Simulation summary

Compound; Space group; Method; Remark; Result; expt.
ordered CdS0.2Se0.4Te0.4; R3m; PBEsol; -; "ρ 7.058 g/cc; average nearest-neighbor distance ⟨d_NN⟩ 2.841 angstrom; lattice constant a 4.039 angstrom; cell length c 50.32 angstrom; average distance from the Cd site to its first coordination shell 2.881 angstrom"; -
Ag2Cu3AuSn2; Pm; LDA; -; "ρ 11.23 g/cc; average nearest-neighbor distance ⟨d_NN⟩ 2.713 angstrom; lattice constant a 4.942 angstrom; lattice parameter b 4.447 angstrom; cell length c 5.657 angstrom; lattice parameter β (conventional cell) 90.56 degrees"; -
MoReS4; P-6m2; rev-vdW-DF2; -; "ρ 6.427 g/cc; average nearest-neighbor distance ⟨d_NN⟩ 2.408 angstrom; lattice constant a 3.175 angstrom; cell length c 12.14 angstrom; avg. NN distance at the S site (3 neighbors) 2.408 angstrom"; -
Na6ZnCd2; C2/m; PBEsol; -; "ρ 2.801 g/cc; average nearest-neighbor distance ⟨d_NN⟩ 2.984 angstrom; lattice constant a 9.369 angstrom; lattice parameter b 5.382 angstrom; cell length c 10.53 angstrom; lattice parameter β (conventional cell) 106.9 degrees"; -
Ti3CoSi4; Pm; PBEsol; -; "ρ 4.777 g/cc; average nearest-neighbor distance ⟨d_NN⟩ 2.433 angstrom; lattice constant a 4.888 angstrom; lattice parameter b 3.665 angstrom; cell length c 6.118 angstrom; lattice parameter β (conventional cell) 92.80 degrees"; -
Pb2GaNbO6; P4/mmm; PBE; -; "ρ 8.600 g/cc; average nearest-neighbor distance ⟨d_NN⟩ 2.132 angstrom; lattice constant a 4.017 angstrom; cell length c 8.054 angstrom; avg. NN distance at the Ga site (6 neighbors) 2.021 angstrom"; -
PbOS; P4/nmm; PBE+D3(BJ); -; "ρ 8.191 g/cc; average nearest-neighbor distance ⟨d_NN⟩ 2.511 angstrom; lattice constant a 3.716 angstrom; cell length c 7.494 angstrom; avg. NN distance at the Pb site (4 neighbors) 2.281 angstrom"; -
FePO4; P6422; r2SCAN; not the ground state; "ρ 2.620 g/cc; average nearest-neighbor distance ⟨d_NN⟩ 1.580 angstrom; lattice constant a 5.317 angstrom; cell length c 11.71 angstrom; shortest distance between iron and a neighbouring atom 1.849 angstrom"; "a = 5.17, c = 11.37 Å (hexagonal); FePO4 (phase not stated): density 3.04 g/cm³"